First-principles data

- YPt2Cu3 (space group Imm2): r2SCAN meta-GGA mean interband ε2 from 800 to 2500 nm 39
- tetragonal Al3Ir4Ti (space group I4/mmm): r2SCAN meta-GGA mean interband ε2 from 800 to 2500 nm 11
- tetragonal B2Cr2Sc (space group I4/mmm): r2SCAN meta-GGA mean interband ε2 from 800 to 2500 nm 29
- LaAu2AlSn (space group P4/nmm): r2SCAN meta-GGA mean interband ε2 from 800 to 2500 nm 25
- tetragonal AuMg2SiSr (space group I4mm): r2SCAN meta-GGA mean interband ε2 from 800 to 2500 nm 11
- monoclinic CNbTi3 (space group C2/m): r2SCAN meta-GGA mean interband ε2 from 800 to 2500 nm 45
- trigonal La3SSe2 (space group P-3m1): r2SCAN+rVV10 mean interband ε2 from 800 to 2500 nm 5.6
- tetragonal BaNRh (space group P42/mmc): r2SCAN meta-GGA mean interband ε2 from 800 to 2500 nm 7.9
- hexagonal Bi2CoSc6 (space group P-62m): r2SCAN meta-GGA mean interband ε2 from 800 to 2500 nm 25
- orthorhombic IrLaSn2 (space group Immm): r2SCAN meta-GGA mean interband ε2 from 800 to 2500 nm 25
- monoclinic Hf2ScTe4 (space group C2/m): r2SCAN+rVV10 mean interband ε2 from 800 to 2500 nm 14
- trigonal GaSb6Ti10 (space group P-31m): r2SCAN meta-GGA mean interband ε2 from 800 to 2500 nm 39